## In-Zn-O in the amorphous phase (In:Zn at. ratio 5:1), In atom (bonded to 6 O; to 5 O without the defect; 2.70 Å from the defect) at interstitial H (charge +1; as a hydroxyl; nearest metals Zn at 2.5 Å, Zn at 2.5 Å, In at 2.7 Å, In at 2.7 Å and In at 2.8 Å)
HSE06 on r2SCAN geometries results
remark: such values missed their lab check, which had only other elements; a learned potential made the glass
¹¹⁵In quadrupolar coupling constant C_Q: 223 MHz